DFT results

NbMgSmCaO6 (Pc) by HSE (remark: 4f levels left out) -> calculated least direct gap 5.41 eV